Calculated properties

Formula; Symmetry; Theory; Result
Ca₂Au₃Ga₂; Cmcm, No. 63; r2SCAN; "density 8.98 g/cm³; energy above the lowest-energy combination of other phases 17 meV atom⁻¹; cohesive energy (E_coh) 3.58 eV/atom; DOS at the Fermi level 0.35 per eV per atom"
CaHo₂Zn₃(103) surface; P4/mmm, No. 123; r2SCAN; vacuum work function 3.50 eV